rhombohedral CaTlSeBr [#160] | MVS | electron band mass 1.01 mₑ
Sr2Y2Cu2SeSTe4 [Amm2] | GGA-PBEsol | electron band mass 0.49 mₑ
cubic antiperovskite Sr₃SiO | HSE (remark: doubtful: the gap is so narrow that the bands may be inverted) | electron band mass 0.06 mₑ
monoclinic IrSnS [#14] | r2SCAN+SOC | electron band mass 1.46 mₑ
orthorhombic ordered MgSe₀.₅S₀.₅ [#29], 2/2 SL | GLLB-SC | electron band mass 0.27 mₑ
trigonal AgAlS₂ [#156] | r²SCAN | electron band mass 0.22 mₑ
orthorhombic Mg₃ZnSe₂Te₂ [#25] | GGA-PBEsol | electron band mass 0.17 mₑ
AgAuP2O4 [Pm], 1 + 1 superlattice | HLE17 | electron band mass 0.86 mₑ
trigonal NaCuMnTeSe [#156], 1/1 SL | BEEF-vdW (remark: doubtful: the gap is so narrow that the bands may be inverted) | electron band mass 0.09 mₑ
ferroelectric LiTaO₃ [#161] | r²SCAN | electron band mass 1.09 mₑ
monoclinic Th₂SnPbS₆ [#6], 1/1 SL | GGA-PBEsol | electron band mass 1.17 mₑ
MgHgS2 [I-42d] | r²SCAN | electron band mass 0.21 mₑ
CuCNSe [R3m] | revTPSS | electron band mass 0.44 mₑ
monoclinic Sc₂AlGaN₄ [#6], 1/1 SL | AM05 | electron band mass 0.34 mₑ
tetragonal CaO₂ [#139] | HSE | electron band mass 0.68 mₑ
monoclinic Sr₂Sb₂O₄BrCl [#6], 1/1 SL | HSE | electron band mass 0.95 mₑ